[rVV10] HfTeS4 (C2/m): hole mass (harmonic mean over directions) = 0.242 m_e, shear modulus (Hill average) = 23.21 GPa, Young's modulus (Hill average) = 57.41 GPa, Poisson's ratio (Hill average) = 0.237
[N12] Ge2TeS2 (Cc): hole mass (harmonic mean over directions) = 1.163 m_e
[AK13] SrTlO6I (P312) (remark: doubtful): hole mass (harmonic mean over directions) = 7.944 m_e
[DFT (r2SCAN)] Sr2CdO3 (Imm2) (remark: doubtful): hole mass (harmonic mean over directions) = 1.332 m_e
[rev-vdW-DF2] La3LuSe4F4 (Imm2) (remark: doubtful): hole mass (harmonic mean over directions) = 0.935 m_e
[r2SCAN+D3(BJ)] CsYHgBr6 (P312) (remark: doubtful): hole mass (harmonic mean over directions) = 3.533 m_e
[DFT (LDA)] RbGeH3 (germylrubidium) (P21/m): hole mass (harmonic mean over directions) = 1.333 m_e, shear modulus (Hill average) = 8.50 GPa, Young's modulus (Hill average) = 21.74 GPa, highest zone-centre vibration of the computed cell = 1736 cm⁻¹, Poisson's ratio (Hill average) = 0.279, longitudinal speed of sound in a polycrystal = 2.922 km/s
[DFT (PBEsol)] ordered K2NaP0.5As0.5 (P-6m2): hole mass (harmonic mean over directions) = 0.741 m_e, shear modulus (Hill average) = 11.26 GPa, Young's modulus (Hill average) = 27.90 GPa, elastic constant C11 = 36.31 GPa, elastic constant C12 = 12.07 GPa
[DFT (LDA)] Pb2SrS3 (P-3m1): hole mass (harmonic mean over directions) = 0.245 m_e, shear modulus (Hill average) = 34.21 GPa, Young's modulus (Hill average) = 87.18 GPa, elastic constant C11 = 106.5 GPa, elastic constant C12 = 34.12 GPa
[DFT (r2SCAN)] ScTaN2O (Ima2): hole mass (harmonic mean over directions) = 0.418 m_e
[r2SCAN+D4] ordered Mg0.5Zn0.5KHF2 (I4/mmm): hole mass (harmonic mean over directions) = 2.954 m_e, highest zone-centre vibration of the computed cell = 1763 cm⁻¹
[r2SCAN+D3(BJ)] ordered K0.5Rb0.5LiCdO2 (Cm): hole mass (harmonic mean over directions) = 1.070 m_e
[DFT (PBEsol)] Cd2HgZnS4 (P-4m2): hole mass (harmonic mean over directions) = 0.225 m_e, shear modulus (Hill average) = 19.98 GPa, Young's modulus (Hill average) = 54.37 GPa, elastic constant C11 = 96.88 GPa, elastic constant C12 = 38.48 GPa
[DFT (r2SCAN)] Hf2NbIrO8 (Cmm2): hole mass (harmonic mean over directions) = 1.697 m_e, shear modulus (Hill average) = 89.53 GPa, Young's modulus (Hill average) = 239.3 GPa, Poisson's ratio (Hill average) = 0.337, longitudinal speed of sound in a polycrystal = 6.376 km/s
[DFT (PBEsol)] SrMg5P4 (P-3m1): hole mass (harmonic mean over directions) = 0.303 m_e, shear modulus (Hill average) = 34.43 GPa, Young's modulus (Hill average) = 86.91 GPa, elastic constant C11 = 111.7 GPa, elastic constant C12 = 49.38 GPa
[DFT (PBEsol)] ScPO4 (P21/c): hole mass (harmonic mean over directions) = 1.137 m_e, shear modulus (Hill average) = 129.4 GPa, Young's modulus (Hill average) = 323.5 GPa, Poisson's ratio (Hill average) = 0.249, longitudinal speed of sound in a polycrystal = 9.616 km/s
[LDA+U] CoIr3Sb4Te4 (R3): hole mass (harmonic mean over directions) = 0.251 m_e, energy of mixing from IrSbTe and CoSbTe in the P213 structure = 8.242 meV/atom
[TM] CsLiCdTe2 (I-4m2): hole mass (harmonic mean over directions) = 0.502 m_e
[r2SCAN+D3(BJ)-ATM] MgZn5GeO8 (Immm): hole mass (harmonic mean over directions) = 0.852 m_e, highest zone-centre vibration of the computed cell = 615.1 cm⁻¹, energy of mixing from Mg6GeO8 and Zn6GeO8 in the Fm-3m structure = -0.342 meV/atom
[HSE12s] BaSrAl4S4Se4 (C222): hole mass (harmonic mean over directions) = 0.793 m_e, shear modulus (Hill average) = 19.97 GPa, Young's modulus (Hill average) = 50.08 GPa, highest zone-centre vibration of the computed cell = 492.8 cm⁻¹, energy of mixing from BaAl2S2Se2 and SrAl2S2Se2 in the Cccm structure = 2.416 meV/atom, Poisson's ratio (Hill average) = 0.254
[DFT (LDA)] BiGaO3 (Pmc21): hole mass (harmonic mean over directions) = 1.078 m_e
[DFT (LDA)] Rb2AuAs (Cmcm): hole mass (harmonic mean over directions) = 1.170 m_e, shear modulus (Hill average) = 11.93 GPa, Young's modulus (Hill average) = 31.36 GPa, Poisson's ratio (Hill average) = 0.314, longitudinal speed of sound in a polycrystal = 2.665 km/s
[DFT (LDA)] Ca2ZnO3 (Pnma) (remark: doubtful): hole mass (harmonic mean over directions) = 1.262 m_e
[DFT (r2SCAN)] NaAgS (P4/nmm): hole mass (harmonic mean over directions) = 0.436 m_e
[TASK] Cs2PbZn2S4 (C2/m): hole mass (harmonic mean over directions) = 1.254 m_e
[PBEsol+D3] MgGaAlS3Te (P1): hole mass (harmonic mean over directions) = 1.158 m_e
[DFT (r2SCAN)] MgCdZnO3 (Cm) (remark: doubtful): hole mass (harmonic mean over directions) = 0.722 m_e
[rSCAN] CsNbO3 (caesium niobate) (R3m) (remark: doubtful): hole mass (harmonic mean over directions) = 2.439 m_e
[rVV10] Au4Se4BrCl3 (P1) (remark: doubtful): hole mass (harmonic mean over directions) = 1.543 m_e
[DFT (LDA)] ordered Cd0.8Zn0.2Se0.2Te0.8 (I-4m2): hole mass (harmonic mean over directions) = 0.143 m_e
[DFT (LDA)] Mg2Zn2SeTe3 (P-4m2): hole mass (harmonic mean over directions) = 0.307 m_e, shear modulus (Hill average) = 17.16 GPa, Young's modulus (Hill average) = 46.06 GPa, elastic constant C11 = 79.04 GPa, elastic constant C12 = 24.75 GPa
[DFT (r2SCAN)] ordered Sn0.5Ge0.25Si0.25 (P-4m2) (remark: doubtful: the gap is so narrow that the bands may be inverted): hole mass (harmonic mean over directions) = 0.043 m_e